Calculations on a (2 0 -1) slab of La6SnO12 (lanthanum tin oxide) [P-1] (top layer O, then 3 O) with r²SCAN yield a surface formation energy of 0.62 J/m².
With r²SCAN, we obtain for the (110) surface of Heusler Ni2HfAl [Fm-3m] (ending in Ni2HfAl over Ni2HfAl) a surface formation energy of 1.90 J/m².
With r²SCAN+rVV10, we obtain for the intermetallic Sr2Bi(0 0 1) surface [I4/mmm] (top layer Sr, then Bi) a surface formation energy of 0.52 J/m².
Calculations on the intermetallic LaPdIn2(0 2 1) surface [Cmcm] (top layer La, then In) with r²SCAN yield a surface formation energy of 0.88 J/m².
Calculations on the Sr6Bi2AsP(0 0 1) surface [P21/c] (top layer a half layer of Sr2Bi2, then 2 Sr) with r²SCAN+rVV10 yield a surface formation energy of 0.97 J/m².
With r²SCAN, we obtain for the orthorhombic MnCoSi(0 0 1) surface (top layer Mn, then Si) a surface formation energy of 2.34 J/m².
With r²SCAN, we obtain for the strontium orthoborate(0001) surface [R-3c] (top layer BO3, then 3 Sr) a surface formation energy of 0.60 J/m².
With r²SCAN+rVV10, we obtain for a (1 0 0) slab of příbramite (copper antimony diselenide) [Pnma] (top layer 2 Se, then Sb) a surface formation energy of 0.53 J/m².
With r²SCAN, we obtain for the D022 NbNi3(1 1 2) surface (top layer NbNi3, then NbNi3) a surface formation energy of 2.41 J/m².
With r²SCAN, we obtain for a (1 0 0) slab of CdZnO2 (cadmium zinc oxide) [Pna21] (top layer CdZnO, then O) a surface formation energy of 0.97 J/m².
With r²SCAN, we obtain for the Ba2MgGe2O7(0 0 1) surface [P-421m] (top layer 2 Ba, then 2 O) a surface formation energy of 0.91 J/m².
Calculations on the (10-1) surface of Na2Ba2B10O17(OH)2 [C2] (ending in OH (out of BOH) over O, BaBO2, B, B (out of BOH) and BO2) with r²SCAN yield a surface formation energy of 0.83 J/m².
With r²SCAN, we obtain for a (1 0 1) slab of MnCo4Ge6 (manganese cobalt germanide) [I-42m] (top layer a half layer of Ge, then Ge and Co) a surface formation energy of 1.59 J/m².
Calculations on the (10-11) surface of CsK2 [P63/mmc] (ending in half a plane of K over 2 K) with r²SCAN yield a surface formation energy of 0.11 J/m².
With r²SCAN, we obtain for the ω-zirconium(10-10) surface [P6/mmm] (top layer a half layer of Zr, then Zr) a surface formation energy of 2.00 J/m². Experiment gives Zr (α (hcp), P63/mmc) a mean surface energy of 1.9 J/m².
Calculations on the intermetallic Ca5Rh2(1 0 0) surface [C2/c] (top layer Ca, then Rh) with r²SCAN yield a surface formation energy of 0.64 J/m².